Crystal, Symmetry, Theory, Magnetic moment [μB per atom]
Na3PaZr2Se6, P-1, DFT-r2SCAN, 0.00
YSc2Zn3, P4/mmm, DFT-r2SCAN, 0.00
Rb3Ac2PaTe6, C2/m, r²SCAN+rVV10, 0.00
Mn2F7, C2/m, r²SCAN+U, 0.78
Hf4TiZn5, P4/mmm, DFT-r2SCAN, 0.00
CuHF3, P21/c, r²SCAN+U, 0.00
Ag3MnO4, C2/m, r²SCAN+U, 0.28
HfFe4Cu, F-43m, DFT-r2SCAN, 1.49